First-principles data

An O atom (of a hydroxyl; neighbours In at 2.20 Å (which has 6 O), In at 2.22 Å (6 O), In at 2.22 Å (6 O); H at 0.982 Å; 0.98 Å from the defect) at interstitial H (charge +1; as a hydroxyl; nearest metals Zn at 2.4 Å, Zn at 2.4 Å, In at 2.7 Å, In at 2.7 Å and In at 2.7 Å) in amorphous InGaZnO4 of low density (5.24 g/cm³) was studied in r²SCAN ΔSCF (remark: a learned potential made the glass; without the cell's charged background, about 0.2 eV higher per unit of positive charge), where its O 1s chemical shift in binding energy, referenced to the average of all O sites in the defect-free film equals 1.36 eV. Within r²SCAN ΔSCF, the aluminum–oxygen complex (Al_{Si}–O_{i}) in elemental silicon (Si) (charge +1, atom: O with 1 Al at 1.79 Å and 2 Si at 1.81 Å, part of the defect) (remark: such values missed their lab check; one k-point can split like atoms by about 0.3 eV) is found to have an O 1s core-level shift with respect to the oxygen interstitial in the 0 charge state of 1.60 eV, an initial-state contribution to the O 1s core-level shift relative to interstitial O in charge state 0 of 2.03 eV and an O 1s XPS shift due to final-state effects (referenced to interstitial oxygen in the 0 charge state) of -0.43 eV. An O atom (bonded to C and Hf; accepting an H bond from O; one of 3 alike) of intact adsorbed Hf(OMe)4 on hydroxylated α-Al2O3(0001), with 15.3 bridging OH per nm² (coverage 0.73 per nm²) was studied in PBEsol ΔSCF on r²SCAN+rVV10 geometries (remark: not checked against measurements), where its change in oxygen 1s binding energy from that of oxygen bonded to carbon and hafnium in hafnium(IV) methoxide vapour equals -1.78 eV. Within PBEsol ΔSCF on r²SCAN+rVV10 geometries, an O atom (in H3OSi; bonded to H and Si; accepting an H bond from O, donating an H bond to O) of the adsorbed product of the step O-SiH2I* + H2O → O-SiH2(OH)* + HI (earlier: SiH2I2 binds at O-H and loses I as HI) on silanol-terminated SiO2 (α-cristobalite, (101) face) with 4.9 single ≡Si–OH sites per nm² (adsorbed at a surface density of 0.61 × 10¹⁴ per cm²) (remark: not checked against measurements; the product may have lower forms) is found to have an O 1s CLS relative to O coordinated to 2 H in an isolated H2O molecule of -1.50 eV.